First-principles data

r2SCAN+rVV10 with HSE06 band edges run on BiITe on In2Se3-oct finished: conduction band offset (BiITe relative to In2Se3-oct) = 0.528 eV
r2SCAN+rVV10 with HSE06 band edges run on Bi2Te2Se/WS2 vdW heterojunction finished: conduction band offset (Bi2Te2Se relative to WS2) = -1.296 eV
r2SCAN+rVV10 with HSE06 band edges run on MgAl2Se4 on Bi2Se3 (remark: unreliable, as it has next to no gap) finished: conduction band offset (MgAl2Se4 relative to Bi2Se3) = 2.193 eV
r2SCAN+rVV10 with HSE06 band edges run on Bi2Te3/MoSi2N4 vdW heterojunction finished: conduction band offset (Bi2Te3 relative to MoSi2N4) = -1.512 eV
r2SCAN+rVV10 with HSE06 band edges run on In2Se3-oct/GeBi2Te4 vdW heterojunction (remark: unreliable, as it has next to no gap) finished: conduction band offset (In2Se3-oct relative to GeBi2Te4) = -0.461 eV
r2SCAN+rVV10 with HSE06 band edges run on HfSSe on Bi2Te2S finished: conduction band offset (HfSSe relative to Bi2Te2S) = 0.278 eV
r2SCAN+rVV10 with HSE06 band edges run on InSe/PbBi2Te4 vdW heterojunction finished: conduction band offset (InSe relative to PbBi2Te4) = 1.011 eV
r2SCAN+rVV10 with HSE06 band edges run on BiITe/WS2 vdW heterojunction finished: conduction band offset (BiITe relative to WS2) = -0.953 eV